First-principles data

## Nb3VC2 (P3m1)
MACE-MPA-0 (machine-learned potential) results
remark: doubtful: the cell is unstable against strain in DFT
bulk modulus: 240 GPa